Formula; Space group; Method; Result; experiment
olivine-type MnCaGeO₄; -; r²SCAN+U+rVV10; density 4.13 g/cm³; -
WMn₂O₇; #4; r²SCAN+U+rVV10; "density 6.67 g/cm³; energy above competing phases 34 meV/atom"; -
CoZnO₂; #156; r²SCAN+U; "density 5.46 g/cm³; energy above competing phases 3 meV/atom"; -
VSbO₄Se; #18; r²SCAN+U+rVV10; "density 5.14 g/cm³; energy above competing phases 370 meV/atom"; -
Pd₃NdH₄; #5; r²SCAN+rVV10; "density 9.00 g/cm³; energy above competing phases 13 meV/atom; states at Fermi level 0.12 per eV per atom"; -
Bi₄Cd₂Mg₃Ba; #164; r²SCAN+rVV10; "density 6.89 g/cm³; cohesive energy 2.48 eV/atom"; -
CoTe; #216; r²SCAN; "density 5.90 g/cm³; cohesive energy 3.49 eV/atom"; CoTe (B8, P63/mmc): density 8.77 g/cm³
Tl₅Si₂; #164; r²SCAN; "density 9.05 g/cm³; energy above competing phases 33 meV/atom; cohesive energy 2.79 eV/atom; states at Fermi level 0.34 per eV per atom"; -
Ni₂Mn; #141; r²SCAN; "density 8.29 g/cm³; energy above competing phases 40 meV/atom; cohesive energy 4.37 eV/atom; states at Fermi level 0.51 per eV per atom"; -
Ga₃CuO₅; #11; r²SCAN; "density 6.06 g/cm³; energy above competing phases 11 meV/atom; cohesive energy 4.78 eV/atom"; -
ScCoNiF₇; #14; r²SCAN+U; "density 4.02 g/cm³; energy above competing phases 20 meV/atom"; -
SrNiC; P42/mmc; r²SCAN; "density 4.91 g/cm³; energy above competing phases 229 meV/atom; cohesive energy 4.62 eV/atom; states at Fermi level 0.30 per eV per atom"; -